ReOsIr2 intermetallic (Cmcm) (non-spin-polarized) was studied in PBE, where its volumetric mass density equals 21.85 g/cm^3, its cohesive energy Ec equals 7.89 eV/atom and its total DOS at the Fermi energy equals 0.64 per eV per atom.
NiV2Br6 (R-3) was studied in r2SCAN+rVV10 (remark: the magnetic order is undecided), where its magnetic moment per atom equals 0.00 μB/atom.
the cesium lithium sulfide CsLiS (P4/nmm) was studied in PBE, where its atomic volume equals 27.0 Å³/atom.
ThUPdPt5 intermetallic (P4/mmm) was studied in r2SCAN+rVV10, where its atomic volume equals 18.1 Å³/atom.
Within G0W0@HSE06, the cesium lead oxide Cs2PbO3 (Cmcm) is found to have a lowest direct HSE06+G0W0 bandgap of 3.87 eV and a minimum direct gap minus fundamental gap (G0W0 on HSE06) of 0.03 eV.
Within HSE06, kesterite Cu2ZnSiS4 (I-4) is found to have a calculated direct band gap of 2.98 eV, a volumetric mass density of 3.95 g/cm^3 and an energy relative to competing phases of -26 meV/atom. As measured, Cu2ZnSiS4 (orthorhombic wurtz-stannite, Pmn21) has a density of 3.94 g/cm³ (observed). As measured, Cu2ZnSiS4 (wurtz-stannite, Pmn21) has a smallest direct gap of 3.39 eV (single crystal, E perpendicular to c, extrapolated to 0 K, piezoreflectance).
LuPaO4 (P4/mmm) was studied in r2SCAN, where its calculated band-gap energy equals 2.57 eV.
Within r2SCAN, Ti2Ni2In intermetallic (P42/mnm) is found to have an atomic volume of 14.7 Å³/atom.
Within r2SCAN, the iron cobalt hydride FeCo7H (F-43m) is found to have a ΔEf of 0.02 eV/atom.
Within r2SCAN, the titanium tin oxide Ti2SnO6 (P21/c) is found to have a ΔEf of -2.81 eV/atom.
Within r2SCAN, the copper zinc gallium sulfide Cu2ZnGa2S5 (C222) is found to have a volumetric mass density of 4.35 g/cm^3 and an energy relative to competing phases of 4 meV/atom.
the copper tantalum sulfide Cu5Ta2S8 (I-42m) was studied in r2SCAN+rVV10, where its magnetic moment per atom equals 0.00 μB/atom.
Within r2SCAN, Fe3Pd intermetallic (Fm-3m) is found to have a ΔEf of 0.01 eV/atom.
LiMn3O2(BO3) (Ama2) was studied in r2SCAN+U, where its atomic volume equals 12.1 Å³/atom.
half-Heusler NiZnSb was studied in r2SCAN, where its shear modulus μ equals 41 GPa and its modulus of elasticity in tension equals 110 GPa.
Within r2SCAN+rVV10, CaIn2As2 (R-3m) is found to have a magnetic moment per atom of 0.00 μB/atom.